Computed values

formula & symmetry & system & functional & work function [eV] \\
\hline
Hf-Ni compound Hf$_2$Ni$_7$ & C2/m, no. 12 & (2 6 -1) slab, no spin & r2SCAN meta-GGA & 4.15 \\
Zr-Zn-Al compound Zr$_2$Zn$_3$Al & Pmm2, no. 25 & (1 1 0) slab & r2SCAN meta-GGA & 4.05 \\
Y$_5$HfN$_6$ (yttrium hafnium nitride) & C2/m, no. 12 & (1 3 1) slab & r²SCAN+rVV10 & 1.90 \\
SrHf$_3$N$_4$ (strontium hafnium nitride) & R-3m, no. 166 & (01-18) slab & r2SCAN meta-GGA & 2.15 \\
Zr$_5$Sn$_3$C (zirconium tin carbide) & P6$_3$/mcm, no. 193 & (11-22) slab & DFT (PBEsol) & 3.76 \\
nickeline (NiAs) & P63/mmc & (11-24) surface, no spin & r2SCAN meta-GGA & 4.92 \\
HfIrGe (hafnium iridium germanide) & Pnma, no. 62 & (1 1 2) slab & r2SCAN meta-GGA & 4.45 \\
Cu-Ga compound Cu$_3$Ga & P6$_3$/mmc, no. 194 & (10-10) slab & r2SCAN meta-GGA & 4.60 \\